Relaxed structures from a DFT study of N at the Σ7 (111) twist grain boundary in fcc Cu

They can include metastable forms and reference structures, such as a clean host or a free molecule. Learned potentials proposed many of the starting structures, and made any amorphous part.

A periodic cell (Cu273N), relaxed in r2SCAN with the first 42 atoms held:
274
Lattice="10.0342 5.7932 0 -10.0342 5.7932 0 0.9193 1.8469 27.0566" pbc="T T T"
Cu -2.649 2.04 0.041
Cu -4.966 2.892 0.038
Cu 1.723 2.892 0.038
Cu -0.711 3.716 0.015
Cu 5.978 3.716 0.015
Cu -7.898 6.226 0.034
Cu -1.209 6.226 0.034
Cu 5.481 6.226 0.034
Cu -5.994 7.833 0.041
Cu 0.696 7.833 0.041
Cu -1.621 8.685 0.038
Cu 2.634 9.509 0.015
Cu -0.296 1.278 0.087
Cu -3.052 4.601 0.088
Cu 3.637 4.601 0.088
Cu -5.489 5.315 0.107
Cu 1.201 5.315 0.107
Cu 7.89 5.315 0.107
Cu -3.64 7.071 0.087
Cu 3.049 7.071 0.087
Cu 0.293 10.394 0.088
Cu 1.228 2.668 24.914
Cu -2.705 5.989 24.91
Cu 3.984 5.988 24.91
Cu -4.551 7.746 24.891
Cu 2.138 7.746 24.891
Cu 8.828 7.746 24.891
Cu -2.117 8.461 24.914
Cu 4.572 8.461 24.914
Cu 0.64 11.782 24.91
Cu 3.565 3.552 24.982
Cu -0.69 4.374 24.962
Cu -5.063 5.232 24.956
Cu 1.626 5.232 24.956
Cu -6.964 6.836 24.963
Cu -0.274 6.836 24.963
Cu 6.415 6.836 24.963
Cu 0.22 9.345 24.982
Cu 6.91 9.345 24.982
Cu -4.034 10.167 24.962
Cu 2.655 10.167 24.962
Cu -1.718 11.024 24.956
Cu 2.631 1.773 2.118
Cu 0.249 2.617 2.11
Cu -2.14 3.421 2.105
Cu 4.549 3.421 2.106
Cu -4.523 4.252 2.13
Cu 2.167 4.251 2.133
Cu -6.941 5.083 2.112
Cu -0.251 5.083 2.111
Cu 6.437 5.083 2.111
Cu -9.316 5.929 2.128
Cu -2.627 5.929 2.127
Cu 4.061 5.928 2.129
Cu -5.023 6.736 2.131
Cu 1.667 6.736 2.131
Cu 8.356 6.737 2.13
Cu -0.713 7.566 2.116
Cu 5.975 7.566 2.115
Cu -3.096 8.411 2.107
Cu 3.594 8.412 2.11
Cu 1.206 9.214 2.106
Cu -1.178 10.045 2.13
Cu 1.196 1.49 4.181
Cu -1.191 2.312 4.177
Cu -3.579 3.134 4.177
Cu 3.112 3.136 4.181
Cu -5.97 3.971 4.179
Cu 0.719 3.969 4.179
Cu -1.673 4.792 4.172
Cu 5.014 4.792 4.175
Cu -4.059 5.62 4.184
Cu 2.63 5.622 4.188
Cu 9.319 5.623 4.183
Cu -6.452 6.448 4.18
Cu 0.239 6.446 4.179
Cu 6.925 6.446 4.176
Cu -2.148 7.282 4.174
Cu 4.54 7.282 4.177
Cu -4.536 8.105 4.176
Cu 2.156 8.105 4.176
Cu -0.232 8.929 4.176
Cu -2.628 9.762 4.174
Cu 1.671 10.587 4.174
Cu -0.241 1.195 6.24
Cu 1.671 2.849 6.244
Cu -0.72 3.676 6.238
Cu -3.108 4.495 6.233
Cu 3.581 4.501 6.244
Cu -5.495 5.334 6.243
Cu 1.194 5.33 6.244
Cu 7.881 5.331 6.234
Cu -7.885 6.16 6.238
Cu -1.197 6.156 6.231
Cu 5.489 6.157 6.235
Cu -3.585 6.985 6.233
Cu 3.105 6.988 6.242
Cu -5.974 7.812 6.245
Cu 0.718 7.813 6.237
Cu 7.402 7.809 6.236
Cu -1.674 8.641 6.229
Cu 5.013 8.639 6.239
Cu -4.066 9.469 6.235
Cu 2.626 9.473 6.237
Cu 0.239 10.296 6.235
Cu 0.229 2.561 8.304
Cu -2.161 3.373 8.297
Cu 4.534 3.382 8.31
Cu -4.546 4.205 8.293
Cu 2.146 4.209 8.308
Cu -6.927 5.047 8.303
Cu -0.242 5.041 8.298
Cu 6.444 5.044 8.29
Cu -2.636 5.853 8.281
Cu 4.054 5.867 8.299
Cu -5.012 6.698 8.308
Cu 1.672 6.699 8.305
Cu 8.356 6.695 8.297
Cu -7.409 7.522 8.307
Cu -0.722 7.519 8.286
Cu 5.962 7.519 8.301
Cu -3.115 8.349 8.285
Cu 3.572 8.358 8.303
Cu 1.192 9.181 8.296
Cu -1.199 10.003 8.287
Cu 0.714 11.663 8.293
Cu -1.676 4.726 10.34
Cu -2.178 7.202 10.313
Cu -0.244 8.878 10.341
Cu -2.644 9.718 10.328
Cu -0.721 11.367 10.341
Cu 1.18 1.451 10.353
Cu -1.211 2.269 10.371
Cu -3.604 3.08 10.368
Cu 3.097 3.085 10.38
Cu 0.712 3.929 10.37
Cu 5.015 4.756 10.353
Cu -4.069 5.549 10.352
Cu 2.624 5.569 10.364
Cu -6.43 6.417 10.37
Cu 0.245 6.408 10.356
Cu 6.927 6.413 10.365
Cu 4.51 7.248 10.353
Cu -4.54 8.063 10.383
Cu 2.139 8.074 10.379
Cu 4.059 9.724 10.365
Cu 1.682 10.553 10.354
Cu -1.192 6.109 12.348
Cu -1.775 8.47 12.321
Cu -0.69 3.649 12.444
Cu -3.066 4.406 12.409
Cu 3.622 4.429 12.417
Cu 7.83 5.33 12.415
Cu -7.878 6.19 12.375
Cu 5.467 6.179 12.373
Cu -3.642 6.856 12.418
Cu 3.059 6.899 12.422
Cu 9.753 6.937 12.393
Cu 0.727 7.768 12.445
Cu -4.072 9.441 12.427
Cu 2.665 9.452 12.448
Cu 0.349 10.26 12.384
Cu 1.622 2.824 12.456
Cu -5.49 5.289 12.46
Cu 1.21 5.29 12.457
Cu -5.98 7.796 12.479
Cu 7.388 7.794 12.472
Cu 4.959 8.612 12.454
N -1.181 9.835 13.498
Cu 0.283 1.725 14.63
Cu 2.647 2.458 14.602
Cu -1.738 3.311 14.591
Cu 0.691 4.129 14.572
Cu -3.637 5.011 14.625
Cu 3.037 5.02 14.627
Cu -5.487 6.615 14.591
Cu 1.188 6.619 14.589
Cu 7.888 6.65 14.621
Cu 3.621 7.489 14.638
Cu -0.711 8.227 14.598
Cu 5.992 8.251 14.604
Cu -5.103 9.103 14.599
Cu 1.657 9.079 14.623
Cu -2.736 9.936 14.646
Cu 4.058 9.905 14.581
Cu -1.223 5.752 14.676
Cu 5.452 5.761 14.689
Cu -3.112 7.471 14.655
Cu -0.183 10.88 14.741
Cu 2.182 11.54 14.688
Cu -0.264 3.055 16.674
Cu 2.128 3.848 16.658
Cu -2.179 4.68 16.696
Cu 4.507 4.673 16.699
Cu -6.436 5.501 16.695
Cu 0.238 5.512 16.679
Cu 6.919 5.52 16.709
Cu -4.074 6.346 16.696
Cu 2.621 6.349 16.686
Cu 9.309 6.376 16.726
Cu -8.376 7.162 16.692
Cu -1.684 7.171 16.698
Cu 5.009 7.172 16.703
Cu -5.998 7.978 16.683
Cu 0.7 7.989 16.678
Cu 7.392 7.997 16.692
Cu -3.621 8.831 16.693
Cu 3.095 8.832 16.689
Cu 5.483 9.643 16.673
Cu -1.212 9.651 16.709
Cu 1.197 10.471 16.735
Cu 1.176 2.746 18.738
Cu 3.563 3.568 18.746
Cu -0.733 4.408 18.749
Cu 1.661 5.228 18.74
Cu 2.134 7.712 18.745
Cu -3.123 3.573 18.756
Cu 5.955 4.402 18.761
Cu -5.023 5.227 18.755
Cu -2.642 6.057 18.756
Cu 4.049 6.056 18.754
Cu -6.947 6.875 18.753
Cu -0.254 6.882 18.752
Cu 6.436 6.888 18.763
Cu -4.561 7.713 18.751
Cu 8.825 7.725 18.76
Cu -2.171 8.541 18.754
Cu 4.525 8.543 18.753
Cu 0.223 9.359 18.763
Cu 2.623 10.192 18.767
Cu -1.684 11.026 18.765
Cu 0.704 11.849 18.773
Cu -1.69 3.291 20.819
Cu 0.703 4.118 20.806
Cu -3.598 4.944 20.822
Cu 3.09 4.942 20.813
Cu -1.213 5.768 20.816
Cu 5.477 5.767 20.82
Cu -5.519 6.599 20.814
Cu 1.174 6.6 20.81
Cu 7.864 6.604 20.819
Cu -3.126 7.426 20.81
Cu 3.566 7.425 20.808
Cu 10.255 7.428 20.813
Cu -7.429 8.254 20.813
Cu -0.74 8.252 20.821
Cu 5.952 8.258 20.823
Cu -5.038 9.078 20.817
Cu 1.655 9.077 20.82
Cu -2.643 9.913 20.82
Cu 4.052 9.912 20.821
Cu -0.254 10.734 20.827
Cu 2.134 11.557 20.824
Cu -0.243 3.012 22.865
Cu 2.138 3.841 22.888
Cu -2.161 4.645 22.889
Cu 4.526 4.643 22.886
Cu 0.22 5.488 22.876
Cu 6.909 5.489 22.883
Cu -4.09 6.319 22.866
Cu 2.6 6.318 22.864
Cu -8.383 7.127 22.869
Cu -1.695 7.127 22.87
Cu 4.995 7.127 22.871
Cu -6.009 7.971 22.884
Cu 0.682 7.97 22.885
Cu 7.373 7.973 22.886
Cu -3.59 8.804 22.866
Cu 3.101 8.803 22.866
Cu -1.207 9.632 22.894
Cu 5.484 9.634 22.895
Cu 1.184 10.435 22.892
Cu 3.565 11.282 22.882
Cu -0.744 12.111 22.869

A periodic cell (Cu273N), relaxed in r2SCAN with the first 42 atoms held:
274
Lattice="10.0342 5.7932 0 -10.0342 5.7932 0 0.9193 1.8469 27.0566" pbc="T T T"
Cu -2.649 2.04 0.041
Cu -4.966 2.892 0.038
Cu 1.723 2.892 0.038
Cu -0.711 3.716 0.015
Cu 5.978 3.716 0.015
Cu -7.898 6.226 0.034
Cu -1.209 6.226 0.034
Cu 5.481 6.226 0.034
Cu -5.994 7.833 0.041
Cu 0.696 7.833 0.041
Cu -1.621 8.685 0.038
Cu 2.634 9.509 0.015
Cu -0.296 1.278 0.087
Cu -3.052 4.601 0.088
Cu 3.637 4.601 0.088
Cu -5.489 5.315 0.107
Cu 1.201 5.315 0.107
Cu 7.89 5.315 0.107
Cu -3.64 7.071 0.087
Cu 3.049 7.071 0.087
Cu 0.293 10.394 0.088
Cu 1.228 2.668 24.914
Cu -2.705 5.989 24.91
Cu 3.984 5.988 24.91
Cu -4.551 7.746 24.891
Cu 2.138 7.746 24.891
Cu 8.828 7.746 24.891
Cu -2.117 8.461 24.914
Cu 4.572 8.461 24.914
Cu 0.64 11.782 24.91
Cu 3.565 3.552 24.982
Cu -0.69 4.374 24.962
Cu -5.063 5.232 24.956
Cu 1.626 5.232 24.956
Cu -6.964 6.836 24.963
Cu -0.274 6.836 24.963
Cu 6.415 6.836 24.963
Cu 0.22 9.345 24.982
Cu 6.91 9.345 24.982
Cu -4.034 10.167 24.962
Cu 2.655 10.167 24.962
Cu -1.718 11.024 24.956
Cu 2.645 1.792 2.117
Cu 0.262 2.638 2.107
Cu -2.128 3.44 2.106
Cu 4.563 3.44 2.105
Cu -4.51 4.271 2.132
Cu 2.18 4.271 2.132
Cu -6.928 5.102 2.112
Cu -0.239 5.102 2.115
Cu 6.451 5.103 2.112
Cu -9.303 5.947 2.125
Cu -2.613 5.947 2.127
Cu 4.074 5.947 2.127
Cu -5.009 6.755 2.129
Cu 1.679 6.755 2.132
Cu 8.368 6.755 2.129
Cu -0.699 7.584 2.118
Cu 5.988 7.586 2.118
Cu -3.082 8.429 2.106
Cu 3.606 8.431 2.108
Cu 1.218 9.233 2.107
Cu -1.164 10.063 2.131
Cu 1.222 1.528 4.175
Cu -1.165 2.349 4.174
Cu -3.554 3.173 4.18
Cu 3.138 3.172 4.18
Cu -5.947 4.007 4.18
Cu 0.744 4.006 4.179
Cu -1.649 4.829 4.177
Cu 5.04 4.829 4.173
Cu -4.033 5.658 4.184
Cu 2.655 5.658 4.187
Cu 9.345 5.66 4.18
Cu -6.424 6.483 4.178
Cu 0.263 6.483 4.183
Cu 6.951 6.485 4.178
Cu -2.122 7.318 4.178
Cu 4.564 7.319 4.177
Cu -4.507 8.141 4.172
Cu 2.179 8.142 4.176
Cu -0.206 8.965 4.18
Cu -2.601 9.799 4.173
Cu 1.697 10.624 4.174
Cu -0.202 1.25 6.232
Cu -2.593 2.075 6.238
Cu 1.709 2.903 6.239
Cu -0.682 3.731 6.239
Cu -3.071 4.556 6.242
Cu 3.618 4.556 6.24
Cu -5.455 5.384 6.242
Cu 1.23 5.385 6.246
Cu 7.92 5.386 6.232
Cu -7.844 6.217 6.23
Cu -1.159 6.212 6.241
Cu 5.527 6.213 6.232
Cu -3.545 7.039 6.237
Cu 3.139 7.042 6.24
Cu -5.931 7.866 6.237
Cu 0.754 7.867 6.245
Cu -1.635 8.695 6.236
Cu 5.049 8.696 6.239
Cu -4.026 9.523 6.231
Cu 2.66 9.525 6.239
Cu 0.276 10.352 6.233
Cu 0.282 2.632 8.298
Cu -2.11 3.456 8.305
Cu 4.585 3.455 8.298
Cu -4.496 4.275 8.304
Cu 2.195 4.279 8.305
Cu -6.877 5.117 8.291
Cu -0.193 5.113 8.306
Cu 6.495 5.113 8.286
Cu -2.583 5.937 8.299
Cu 4.103 5.94 8.292
Cu -4.964 6.766 8.305
Cu 1.718 6.769 8.309
Cu 8.411 6.769 8.289
Cu -7.349 7.596 8.296
Cu -0.671 7.595 8.307
Cu 6.013 7.594 8.296
Cu -3.065 8.42 8.291
Cu 3.618 8.428 8.301
Cu 1.232 9.256 8.306
Cu -1.146 10.075 8.285
Cu 0.774 11.738 8.281
Cu 1.266 1.542 10.338
Cu 5.074 4.84 10.339
Cu 6.994 6.5 10.34
Cu -2.108 7.319 10.35
Cu 4.568 7.336 10.348
Cu -2.569 9.797 10.329
Cu 1.752 10.643 10.349
Cu -0.624 11.452 10.316
Cu -1.144 2.361 10.362
Cu -3.54 3.167 10.378
Cu 3.162 3.172 10.369
Cu 0.767 4.013 10.37
Cu -1.613 4.838 10.361
Cu -4.005 5.64 10.357
Cu 2.678 5.653 10.356
Cu -6.371 6.495 10.366
Cu 0.305 6.497 10.376
Cu -4.488 8.154 10.374
Cu 2.183 8.167 10.375
Cu -0.192 8.975 10.381
Cu 4.109 9.813 10.364
Cu 8.115 5.37 12.331
Cu -0.166 1.239 12.36
Cu 1.693 2.924 12.443
Cu -2.988 4.536 12.422
Cu 3.667 4.524 12.393
Cu -7.788 6.286 12.39
Cu -1.125 6.267 12.395
Cu 5.488 6.327 12.355
Cu -3.561 6.989 12.388
Cu 3.094 7.004 12.39
Cu 7.473 7.904 12.448
Cu -1.631 8.678 12.426
Cu 5.024 8.729 12.446
Cu -3.987 9.489 12.426
Cu 0.407 10.338 12.415
Cu -0.649 3.752 12.453
Cu -5.414 5.364 12.46
Cu 1.261 5.359 12.464
Cu -5.914 7.877 12.477
Cu 0.762 7.877 12.481
Cu 2.704 9.543 12.455
N 6.623 5.276 13.495
Cu 2.58 2.35 14.599
Cu -1.775 3.216 14.584
Cu 0.647 4.039 14.571
Cu -3.712 4.919 14.64
Cu 2.947 4.906 14.629
Cu 7.822 6.543 14.581
Cu -5.562 6.556 14.597
Cu 1.131 6.554 14.593
Cu -0.75 8.122 14.608
Cu 5.921 8.208 14.626
Cu -5.142 9.006 14.617
Cu 1.566 9.029 14.584
Cu 3.994 9.864 14.577
Cu 0.2 1.597 14.66
Cu -1.286 5.626 14.651
Cu -3.137 7.364 14.674
Cu 3.526 7.444 14.667
Cu -2.645 9.751 14.658
Cu -0.332 10.691 14.652
Cu 2.054 11.445 14.65
Cu 5.279 5.721 14.762
Cu -0.316 2.971 16.675
Cu 2.068 3.762 16.672
Cu -2.231 4.607 16.693
Cu 4.439 4.591 16.732
Cu -6.511 5.443 16.678
Cu 0.188 5.435 16.663
Cu 6.863 5.433 16.713
Cu -4.133 6.272 16.701
Cu 2.572 6.271 16.685
Cu 9.245 6.271 16.689
Cu -8.425 7.084 16.696
Cu -1.726 7.085 16.699
Cu 4.944 7.115 16.735
Cu -6.043 7.915 16.693
Cu 0.671 7.914 16.682
Cu 7.342 7.916 16.675
Cu -3.662 8.747 16.709
Cu 3.032 8.781 16.687
Cu -1.253 9.554 16.695
Cu 5.419 9.578 16.687
Cu 1.119 10.399 16.701
Cu 1.132 2.684 18.746
Cu -3.163 3.513 18.749
Cu -0.772 4.346 18.742
Cu 1.623 5.169 18.738
Cu -0.29 6.823 18.744
Cu 2.103 7.655 18.748
Cu 8.784 7.657 18.746
Cu 3.515 3.506 18.766
Cu 5.914 4.343 18.767
Cu -5.073 5.173 18.754
Cu -2.685 6 18.755
Cu 4.006 5.999 18.772
Cu -6.986 6.822 18.756
Cu 6.399 6.829 18.762
Cu -4.6 7.653 18.761
Cu -2.207 8.479 18.761
Cu 4.48 8.493 18.764
Cu 0.185 9.3 18.756
Cu 2.571 10.143 18.755
Cu -1.724 10.96 18.755
Cu 0.658 11.79 18.755
Cu -1.718 3.247 20.813
Cu 0.676 4.08 20.806
Cu -3.626 4.904 20.816
Cu 3.061 4.902 20.823
Cu -1.24 5.726 20.811
Cu 5.451 5.729 20.825
Cu -5.546 6.561 20.819
Cu 1.147 6.561 20.806
Cu 7.838 6.562 20.816
Cu -3.153 7.386 20.814
Cu 3.539 7.389 20.817
Cu 10.226 7.385 20.809
Cu -7.461 8.212 20.822
Cu -0.764 8.212 20.82
Cu 5.925 8.218 20.822
Cu -5.066 9.039 20.823
Cu 1.629 9.037 20.817
Cu -2.668 9.873 20.82
Cu 4.019 9.878 20.819
Cu -0.281 10.694 20.819
Cu 2.102 11.52 20.819
Cu -0.258 2.99 22.86
Cu 2.122 3.819 22.89
Cu -2.175 4.624 22.886
Cu 4.513 4.623 22.891
Cu 0.205 5.468 22.876
Cu 6.896 5.469 22.882
Cu -4.104 6.298 22.867
Cu 2.584 6.298 22.865
Cu -8.4 7.106 22.872
Cu -1.708 7.105 22.869
Cu 4.982 7.107 22.875
Cu 0.669 7.95 22.885
Cu -6.023 7.951 22.887
Cu 7.359 7.951 22.885
Cu -3.603 8.783 22.866
Cu 3.087 8.784 22.866
Cu -1.22 9.612 22.891
Cu 5.469 9.615 22.891
Cu 1.168 10.416 22.888
Cu 3.548 11.262 22.882
Cu -0.758 12.09 22.867

A periodic cell (Cu273N), relaxed in r2SCAN with the first 42 atoms held:
274
Lattice="10.0342 5.7932 0 -10.0342 5.7932 0 0.9193 1.8469 27.0566" pbc="T T T"
Cu -2.649 2.04 0.041
Cu -4.966 2.892 0.038
Cu 1.723 2.892 0.038
Cu -0.711 3.716 0.015
Cu 5.978 3.716 0.015
Cu -7.898 6.226 0.034
Cu -1.209 6.226 0.034
Cu 5.481 6.226 0.034
Cu -5.994 7.833 0.041
Cu 0.696 7.833 0.041
Cu -1.621 8.685 0.038
Cu 2.634 9.509 0.015
Cu -0.296 1.278 0.087
Cu -3.052 4.601 0.088
Cu 3.637 4.601 0.088
Cu -5.489 5.315 0.107
Cu 1.201 5.315 0.107
Cu 7.89 5.315 0.107
Cu -3.64 7.071 0.087
Cu 3.049 7.071 0.087
Cu 0.293 10.394 0.088
Cu 1.228 2.668 24.914
Cu -2.705 5.989 24.91
Cu 3.984 5.988 24.91
Cu -4.551 7.746 24.891
Cu 2.138 7.746 24.891
Cu 8.828 7.746 24.891
Cu -2.117 8.461 24.914
Cu 4.572 8.461 24.914
Cu 0.64 11.782 24.91
Cu 3.565 3.552 24.982
Cu -0.69 4.374 24.962
Cu -5.063 5.232 24.956
Cu 1.626 5.232 24.956
Cu -6.964 6.836 24.963
Cu -0.274 6.836 24.963
Cu 6.415 6.836 24.963
Cu 0.22 9.345 24.982
Cu 6.91 9.345 24.982
Cu -4.034 10.167 24.962
Cu 2.655 10.167 24.962
Cu -1.718 11.024 24.956
Cu 2.624 1.798 2.117
Cu 0.241 2.643 2.11
Cu -2.147 3.447 2.107
Cu 4.542 3.446 2.105
Cu -4.53 4.277 2.133
Cu 2.159 4.276 2.132
Cu -6.948 5.109 2.113
Cu -0.259 5.109 2.113
Cu 6.43 5.11 2.111
Cu -9.325 5.955 2.127
Cu -2.635 5.953 2.128
Cu 4.054 5.955 2.125
Cu -5.031 6.761 2.129
Cu 1.658 6.763 2.13
Cu 8.348 6.762 2.13
Cu -0.721 7.591 2.117
Cu 5.968 7.592 2.118
Cu -3.103 8.437 2.107
Cu 3.586 8.437 2.107
Cu 1.197 9.241 2.104
Cu -1.185 10.071 2.13
Cu 1.182 1.539 4.179
Cu -1.205 2.361 4.178
Cu -3.591 3.185 4.181
Cu 3.097 3.184 4.178
Cu -5.985 4.018 4.179
Cu 0.703 4.019 4.179
Cu -1.688 4.842 4.178
Cu 5 4.843 4.169
Cu -4.073 5.67 4.184
Cu 2.614 5.672 4.181
Cu 9.305 5.674 4.183
Cu -6.467 6.496 4.18
Cu 0.222 6.497 4.18
Cu 6.911 6.498 4.18
Cu -2.163 7.332 4.176
Cu 4.525 7.333 4.176
Cu -4.55 8.154 4.172
Cu 2.139 8.159 4.172
Cu -0.248 8.981 4.176
Cu -2.641 9.814 4.173
Cu 1.656 10.638 4.173
Cu -0.262 1.268 6.243
Cu -2.65 2.093 6.246
Cu 1.649 2.921 6.241
Cu -0.74 3.749 6.242
Cu 5.948 3.75 6.226
Cu -3.129 4.573 6.242
Cu 3.557 4.575 6.232
Cu -5.516 5.402 6.242
Cu 1.171 5.405 6.241
Cu 7.862 5.407 6.237
Cu -7.908 6.232 6.239
Cu -1.219 6.232 6.237
Cu 5.467 6.234 6.23
Cu -3.607 7.059 6.234
Cu 3.076 7.065 6.229
Cu -5.996 7.884 6.237
Cu 0.692 7.891 6.236
Cu -1.695 8.717 6.232
Cu 4.995 8.713 6.243
Cu 2.603 9.548 6.236
Cu 0.216 10.372 6.236
Cu 0.202 2.655 8.306
Cu -2.185 3.48 8.309
Cu 4.502 3.483 8.286
Cu -4.57 4.301 8.307
Cu 2.115 4.306 8.298
Cu -6.954 5.141 8.302
Cu -0.269 5.139 8.302
Cu 6.416 5.143 8.28
Cu -2.662 5.961 8.294
Cu 4.015 5.976 8.275
Cu -5.046 6.788 8.299
Cu 1.633 6.803 8.296
Cu 8.328 6.792 8.311
Cu -7.438 7.615 8.303
Cu -0.75 7.621 8.296
Cu 5.937 7.612 8.306
Cu -3.142 8.449 8.284
Cu 3.542 8.456 8.29
Cu 1.159 9.282 8.302
Cu -1.223 10.102 8.289
Cu 0.685 11.759 8.299
Cu 4.954 4.91 10.303
Cu 2.566 5.703 10.339
Cu -2.197 7.354 10.34
Cu 4.472 7.375 10.345
Cu -4.59 8.185 10.343
Cu -2.663 9.847 10.32
Cu 1.148 1.563 10.359
Cu -1.243 2.391 10.383
Cu -3.629 3.187 10.377
Cu 3.059 3.203 10.358
Cu 0.677 4.038 10.369
Cu -1.701 4.868 10.354
Cu -4.098 5.675 10.361
Cu -6.472 6.524 10.375
Cu 0.208 6.531 10.366
Cu 6.89 6.519 10.381
Cu 2.098 8.2 10.367
Cu -0.281 8.998 10.37
Cu 4.022 9.832 10.365
Cu 1.652 10.673 10.354
Cu -0.75 11.478 10.356
Cu -4.173 9.737 12.3
Cu -3.081 4.552 12.394
Cu 3.534 4.591 12.359
Cu 1.152 5.393 12.448
Cu 7.865 5.433 12.435
Cu -7.935 6.308 12.405
Cu -1.22 6.291 12.379
Cu 5.402 6.359 12.4
Cu -3.679 6.979 12.388
Cu 9.709 7.045 12.405
Cu 2.985 7.061 12.396
Cu -6.046 7.901 12.448
Cu -1.692 8.771 12.418
Cu 0.265 10.368 12.392
Cu 1.597 2.933 12.456
Cu -0.731 3.791 12.459
Cu -5.531 5.382 12.454
Cu 0.674 7.908 12.476
Cu 7.369 7.901 12.484
Cu 4.945 8.745 12.459
Cu 2.611 9.593 12.452
N -3.344 8.537 13.492
Cu 0.329 1.578 14.643
Cu 2.667 2.348 14.59
Cu -1.694 3.184 14.596
Cu 0.745 4.026 14.568
Cu -1.155 5.583 14.642
Cu -5.505 6.5 14.618
Cu 1.239 6.537 14.588
Cu 7.934 6.555 14.602
Cu 3.657 7.353 14.638
Cu -0.668 8.118 14.623
Cu 5.995 8.126 14.592
Cu -5.029 8.988 14.568
Cu 1.645 8.981 14.595
Cu 4.052 9.804 14.576
Cu -2.565 9.88 14.642
Cu -3.645 4.827 14.669
Cu 3.092 4.882 14.656
Cu 5.516 5.651 14.662
Cu -0.249 10.693 14.669
Cu 2.159 11.405 14.653
Cu -3.025 7.197 14.785
Cu -0.234 2.948 16.661
Cu 2.158 3.743 16.671
Cu -2.152 4.588 16.691
Cu 4.552 4.572 16.689
Cu -6.437 5.4 16.691
Cu 0.28 5.408 16.674
Cu 6.961 5.424 16.691
Cu -4.069 6.217 16.745
Cu 2.647 6.249 16.691
Cu 9.331 6.261 16.697
Cu -1.626 7.045 16.742
Cu -8.343 7.059 16.691
Cu 5.035 7.06 16.698
Cu -5.957 7.894 16.672
Cu 0.734 7.892 16.691
Cu 7.413 7.911 16.683
Cu -3.571 8.726 16.712
Cu 3.106 8.725 16.674
Cu -1.177 9.542 16.704
Cu 5.481 9.526 16.689
Cu 1.199 10.368 16.703
Cu 1.198 2.669 18.739
Cu 3.587 3.492 18.747
Cu -0.712 4.328 18.739
Cu 1.687 5.148 18.746
Cu -6.923 6.805 18.748
Cu 8.844 7.641 18.742
Cu -3.108 3.501 18.753
Cu -5.019 5.14 18.771
Cu -2.625 5.975 18.779
Cu 4.069 5.974 18.753
Cu -0.221 6.798 18.768
Cu 6.461 6.811 18.752
Cu -4.54 7.638 18.762
Cu 2.157 7.634 18.752
Cu -2.143 8.46 18.766
Cu 4.538 8.456 18.753
Cu 0.245 9.283 18.763
Cu -4.052 10.121 18.755
Cu 2.632 10.111 18.756
Cu -1.661 10.947 18.76
Cu 0.721 11.768 18.755
Cu -1.677 3.234 20.809
Cu 0.717 4.066 20.805
Cu -3.587 4.888 20.83
Cu 3.106 4.888 20.817
Cu -1.197 5.711 20.823
Cu 5.493 5.716 20.816
Cu -5.505 6.547 20.818
Cu 1.193 6.544 20.818
Cu 7.879 6.551 20.814
Cu -3.112 7.374 20.82
Cu 3.58 7.37 20.811
Cu 10.269 7.374 20.804
Cu -7.414 8.201 20.814
Cu -0.723 8.199 20.825
Cu 5.965 8.204 20.816
Cu -5.023 9.029 20.819
Cu 1.669 9.023 20.821
Cu -2.627 9.861 20.819
Cu 4.058 9.854 20.821
Cu -0.239 10.681 20.823
Cu 2.145 11.505 20.815
Cu -0.236 2.983 22.861
Cu 2.144 3.813 22.886
Cu -2.154 4.615 22.889
Cu 4.536 4.617 22.89
Cu 0.228 5.46 22.88
Cu 6.917 5.463 22.88
Cu -4.084 6.291 22.87
Cu 2.609 6.289 22.867
Cu -8.376 7.099 22.868
Cu -1.687 7.099 22.874
Cu 5.004 7.101 22.87
Cu -6.001 7.944 22.884
Cu 0.69 7.943 22.885
Cu 7.38 7.945 22.882
Cu -3.582 8.777 22.867
Cu 3.108 8.773 22.868
Cu -1.199 9.606 22.893
Cu 5.489 9.605 22.893
Cu 1.191 10.409 22.89
Cu 3.569 11.254 22.88
Cu -0.736 12.085 22.864
